Simulation summary

formula & symmetry & case & functional & remark & formation energy E$_{f}$ [eV] \\
\hline
HfVN$_{2}$ & P-6m2 & Vac$_{\mathrm{V}}^{×}$, 32-site supercell, all Δμ = 0 relative to the elemental phases & r²SCAN & doubtful: the cells may be in different spin or electronic states, so their differences needn't come from the stated change & -0.4 \\